Calculated properties

Si in Ia-3, -0.5% biaxial strain in the (111) plane | vdW-DF2 | theoretical E_gap 0.0 eV; vs measured: unstrained Si (BC8, Ia-3): band gap = 0.03 eV (direct)
TiO2 in C2/m | DD-r2SCANH | theoretical E_gap 4.3 eV; vs measured: TiO2 (TiO2(B)): band gap = 3.0 eV (n-type)